First-principles data

Crystal; Symmetry; Case; Theory; Remark; Result
orthorhombic Mo₅Ta₇; Cmmm, #65; -; DFT (r2SCAN); -; "elastic constant (C11) 353 GPa; elastic constant (C12) 169 GPa; elastic constant (C13) 166 GPa; elastic constant (C22) 346 GPa; elastic constant (C23) 168 GPa; elastic constant (C33) 367 GPa"
hexagonal Al₃ZnCa₃Ge₂; P6̄2m, #189; -; DFT (r2SCAN); -; "mean Bader charge (Ca) 1.33 e; mean Bader charge (Zn) -1.25 e; mean Bader charge (Al) 0.45 e; mean Bader charge (Ge) -2.04 e"
YAg3Zn; P21/m; -; DFT (r2SCAN); -; "mean Bader basin volume (Y) 16.7 Å³; mean Bader basin volume (Ag) 21.1 Å³; mean Bader basin volume (Zn) 17.0 Å³"
tetragonal TiLaGe; I4/mmm, #139; -; DFT (r2SCAN); -; "field gradient Vzz (La) 1.58 ×10²¹ V/m²; field gradient's asymmetry (La) 0.00; quadrupole coupling size (La) 7.86 MHz; highest NQR line (La) 1.68 MHz; field gradient Vzz (Ti) 0.91 ×10²¹ V/m²; field gradient's asymmetry (Ti) 0.39"
monoclinic Mo₂Zn₃O₉; P2₁/m, #11; -; DFT (r2SCAN); -; mean electron mass 6.30 electron masses
Rb2PbNpS4; P2/m; -; r2SCAN+rVV10; -; "field gradient Vzz (Pb) 3.61 ×10²¹ V/m²; field gradient's asymmetry (Pb) 0.13"
Hf3FeRu4; P4/mmm; -; DFT (r2SCAN); -; net moment 0.6 μB per atom
orthorhombic MnGdLiO₃; Cmcm, #63; -; r2SCAN+U; -; magnetisation 0.32 T
triclinic C₁₄H₃₀N₄O₁₀; P1̄, #2; -; hybrid DFT (HSE06); -; "calculated least direct gap 4.49 eV; calculated band gap with spin-orbit coupling 4.49 eV"
NaInGe2O6; C2/c; -; DFT (r2SCAN); -; "energy above hull 66 meV/atom; cohesive energy 4.67 eV/atom; density 5.06 g/cm³"
monoclinic Bi₅Pd₂; C2/c, #15; -; r2SCAN+rVV10; -; energy of formation -0.1 eV per atom
C16H9N3O2S2; P21; -; r2SCAN+rVV10; -; "nearest neighbours (C–H) 1.08 Å; nearest neighbours (O–N) 1.23 Å; nearest neighbours (C–N) 1.32 Å; nearest neighbours (C–C) 1.37 Å; nearest neighbours (C–S) 1.70 Å"
triclinic C₈H₁₀O₄; P1̄, #2; -; r2SCAN+rVV10 shifted to the HSE06 gap; -; "refractive index at 589 nm (at 32° from c) 1.56; refractive index at 589 nm (at 48° from b) 1.61; refractive index at 589 nm (at 20° from a) 1.76"
monoclinic NbZr₃Sb; C2/m, #12; -; DFT (r2SCAN); -; "field gradient Vzz (Nb) 5.83 ×10²¹ V/m²; field gradient's asymmetry (Nb) 0.31; quadrupole coupling size (Nb) 45.1 MHz; highest NQR line (Nb) 7.46 MHz; field gradient Vzz (Sb) 8.44 ×10²¹ V/m²; field gradient's asymmetry (Sb) 0.05"
tetragonal Zr₂As₃Se; P4mm, #99; -; DFT (r2SCAN); -; "nearest neighbours (As–As) 2.69 Å; nearest neighbours (Zr–As) 2.84 Å; nearest neighbours (Zr–Se) 2.84 Å"
CuMgP2O7; P-1; -; r2SCAN+U; -; "mean Bader charge (Cu) 1.35 e; mean Bader charge (Mg) 1.78 e; mean Bader charge (P) 3.89 e; mean Bader charge (O) -1.56 e"
ZnCr2O6; C2/m; -; r2SCAN+U; -; mean spins with what they induce (Cr) 1 μB
rhombohedral VEuF₆; R3̄, #148; -; r2SCAN+U; -; "interband ε2 (0.5 eV) 2.6; interband ε2 (0.75 eV) 0.49; interband ε2 (1 eV) 0.07; interband ε2 (1.25 eV) 0.06; interband ε2 (1.5 eV) 0.08; interband ε2 (2 eV) 0.08"
monoclinic YTbSi₂O₇; C2, #5; -; hybrid DFT (HSE06); 4f levels left out; calculated least direct gap 6.54 eV
BaMnSbF; P4/nmm; -; r2SCAN+rVV10; -; "mean Bader basin volume (Ba) 25.5 Å³; mean Bader basin volume (Mn) 16.3 Å³; mean Bader basin volume (Sb) 39.9 Å³; mean Bader basin volume (F) 15.1 Å³"
orthorhombic MnBeKS₃; Cmcm, #63; -; DFT (r2SCAN); -; "electrons per atom (filled shells, K 3p) 6.0; band centre from the valence band top (filled shells, K 3p) -13.95 eV; electrons per atom (filled shells, Mn 3d) 5.2; band centre from the valence band top (filled shells, Mn 3d) -3.17 eV; electrons per atom (filled shells, S 3p) 4.8; band centre from the valence band top (filled shells, S 3p) -2.89 eV"
tetragonal Hf₂La₃N₆; I4/mmm, #139; -; hybrid DFT (HSE06); -; calculated band gap 0.0 eV
orthorhombic PuAuFrSe₃; Cmcm, #63; -; r2SCAN+rVV10; -; volume 30 Å³ per atom
Ca2Pt3CuAl4; P-4m2; -; DFT (r2SCAN); -; "permittivity at 633 nm (ε1) -14; permittivity at 633 nm (ε2) 12"
LaRhGa; Pnma; -; DFT (r2SCAN); -; "nearest neighbours (Rh–Ga) 2.54 Å; nearest neighbours (La–Rh) 2.93 Å"
monoclinic C₇H₁₀N₂O₆; C2/c, #15; -; r2SCAN+rVV10; -; distance to the next valence band 0.00 eV
tetragonal CuK₅TeS₂; P4/mmm, #123; -; r2SCAN+rVV10; -; "energy above hull 85 meV/atom; cohesive energy 2.97 eV/atom; density 2.09 g/cm³; formation energy with spin-orbit coupling -1.034 eV/atom"
rhombohedral Sc₈PSe₃S₃; R3̄m, #166; -; DFT (r2SCAN); -; "reflectance (450 nm) 20 %; reflectance (550 nm) 44 %; reflectance (633 nm) 53 %; reflectance (650 nm) 54 %"
tetragonal SnHfAg₂; P4/mmm, #123; -; DFT (r2SCAN); -; "nearest neighbours (Ag–Ag) 2.92 Å; nearest neighbours (Hf–Sn) 2.92 Å"
monoclinic PtCoGe₂; P2₁/m, #11; -; DFT (r2SCAN); -; "reflectance (450 nm) 46 %; reflectance (550 nm) 51 %; reflectance (633 nm) 53 %; reflectance (650 nm) 54 %"
orthorhombic Ga₂MgLiBr₅; Cmc2₁, #36; -; r2SCAN+rVV10; -; "nearest neighbours (Li–Br) 2.45 Å; nearest neighbours (Mg–Br) 2.68 Å; nearest neighbours (Ga–Br) 2.87 Å"
monoclinic Sn₂PbCaS₄; P2/m, #10; 119Sn Mössbauer spectrum; r2SCAN+rVV10; -; mean isomer shift against CaSnO3 or SnO2 3.99 mm/s